Simulation summary

## vacant Si site near the interface of SiO2 on 4H-SiC(1-100), 0.2 Å into the 4H-SiC from interface 2, at a site bonded to 3 C + 1 O
HSE06 results
remark: one site in one model; the defect moves or rebonds away from this site; this method missed its lab check
vertical level above valence band of 4H-SiC (charge +2 to +1): 1.64 eV
relaxation energy after the vertical transition (charge +2 to +1): 0.56 eV
vertical level above valence band of 4H-SiC (charge +1 to +2): 0.47 eV
relaxation energy after the vertical transition (charge +1 to +2): 0.61 eV
mass-weighted displacement ΔQ between the charge states (+2/+1): 2.1 amu^½ Å